a free-standing (-111) film of 6 cation layers cut from monoclinic (P21/c) HfO2, with 2 H2O taken up on each face, doped with 1 La for Hf and 1 interstitial H per 44 Å² cell, dopants in the outermost cation layer; r2SCAN+rVV10 (remark: this method missed its lab check); segregation energy from the film's middle (negative if favorable) -1.696 eV per La
isolated slab with 6 metal-atom layers built from bulk antipolar Pbca Hf₀.₅Zr₀.₅O₂ in the (001) orientation, indexed on a 10.0 × 5.2 × 5.1 Å cell, Hf and Zr in alternate planes, bare, doped with 1 La for Hf and 1 interstitial H per 53 Å² cell, dopants in the outermost cation layer; LDA on r2SCAN+rVV10 geometries (remark: the same calculation in r2SCAN+rVV10 missed its lab check; includes a lasting rearrangement of the host; includes a rearrangement of a face with the dopants in the middle); segregation energy from the film's middle (negative if favorable) -2.627 eV per La
a free-standing (001) film of 6 cation layers cut from antipolar orthorhombic (Pbca) ZrO2, indexed on a 10.1 × 5.3 × 5.1 Å cell, bare, doped with 1 La for Zr and 1 interstitial H per 53 Å² cell, dopants in the outermost cation layer; one-shot HSE06 on r2SCAN+rVV10 orbitals and geometries (remark: the same calculation in r2SCAN+rVV10 missed its lab check; includes a lasting rearrangement of the host; includes a rearrangement of a face with the dopants in the middle); segregation energy from the film's middle (negative if favorable) -2.500 eV per La